Within PBE, Ge₂Sb₂Se₂Te₃ (No. 8) (biaxial ε∥ = +3%, (001) plane) is found to have an E(ε) − E(0) of 11.76 meV atom⁻¹ and a mean biaxial stress (tension positive) of 1.902 GPa.
In3GaSe3S (P3m1) (+1% biaxial strain in the (0001) plane) was studied in SevenNet-l3i5+D3(BJ) (machine-learned potential), where its E(ε) − E(0) equals 1.556 meV atom⁻¹ and its mean biaxial stress (tension positive) equals 0.888 GPa.
Within r2SCAN, Ge₃Si (No. 166) (biaxial ε∥ = +1%, (0001) plane) is found to have an E(ε) − E(0) of 2.677 meV atom⁻¹ and a mean biaxial stress (tension positive) of 1.896 GPa.
Within CHGNet 0.3.0 (machine-learned potential), InGa₂N₃ (No. 119) (+2% (001) biaxial strain, out-of-plane dimension fixed) is found to have an E(ε) − E(0) of 8.446 meV atom⁻¹ and a mean biaxial stress (tension positive) of 4.798 GPa.
Within SevenNet-l3i5 (machine-learned potential), a sheet of Mo2S3Se (+2% biaxial strain in its plane) is found to have an E(ε) − E(0) of 10.41 meV atom⁻¹ and a mean normal membrane stress (tension positive) of 2.686 N/m.
Within PET-OMat-S (machine-learned potential), MnCoPd₃Ni₃ (No. 99) (uniaxial strain ∥ [001]: +2%) is found to have an E(ε) − E(0) of 1.829 meV atom⁻¹ and a uniaxial stress (+ tensile, − compressive) of 2.344 GPa.
Within MACE-MPA-0 (machine-learned potential), MgSnAs₂ (No. 160) (uniaxial strain ∥ [0001]: -3%) is found to have an E(ε) − E(0) of 3.682 meV atom⁻¹ and a uniaxial stress (+ tensile, − compressive) of -1.366 GPa.
Within MACE-MPA-0 (machine-learned potential), GeSi₂N₄ (No. 6) (+1.5% (100) biaxial strain, out-of-plane dimension fixed) is found to have an E(ε) − E(0) of 7.595 meV atom⁻¹ and a mean biaxial stress (tension positive) of 6.932 GPa.
Ti2TaNi2PdGe3 (Amm2) (+1.5% biaxial strain in the (001) plane) was studied in vdW-DF, where its E(ε) − E(0) equals 5.561 meV atom⁻¹ and its mean biaxial stress (tension positive) equals 3.578 GPa.
OII-hafnia (biaxial ε∥ = -1.5%, (100) plane) was studied in PET-MAD-S 1.6 (machine-learned potential), where its E(ε) − E(0) equals 6.246 meV atom⁻¹ and its mean biaxial stress (tension positive) equals -7.087 GPa.
V2H (C2/m) (+1.5% biaxial strain in the (001) plane) was studied in PET-MAD-S 1.6 (machine-learned potential), where its E(ε) − E(0) equals 2.806 meV atom⁻¹ and its mean biaxial stress (tension positive) equals 3.142 GPa.
RhSi (rhodium silicide) (No. 14) (uniaxial strain ∥ [001]: -1.2%) was studied in PBE, where its E(ε) − E(0) equals 1.459 meV atom⁻¹ and its uniaxial stress (+ tensile, − compressive) equals -2.736 GPa.
zinc-blende indium phosphide (uniaxial strain ∥ [111]: -1%) was studied in Vashishta (force field), where its E(ε) − E(0) equals 0.745 meV atom⁻¹ and its uniaxial stress (+ tensile, − compressive) equals -0.937 GPa.
Within PBE, In₅AlPSb₅ (No. 8) (uniaxial strain ∥ [100]: +2%) is found to have an E(ε) − E(0) of 1.844 meV atom⁻¹ and a uniaxial stress (+ tensile, − compressive) of 0.896 GPa.
Within r2SCAN+D3(BJ), W₂Mo₂S₅Se₃ (No. 156) (+3.6% (0001) biaxial strain, out-of-plane dimension fixed) is found to have an E(ε) − E(0) of 39.42 meV atom⁻¹ and a mean biaxial stress (tension positive) of 8.625 GPa.
Ba₂LaNbO₆ (No. 12) (biaxial ε∥ = +1%, (100) plane) was studied in PBE, where its E(ε) − E(0) equals 2.286 meV atom⁻¹ and its mean biaxial stress (tension positive) equals 2.374 GPa.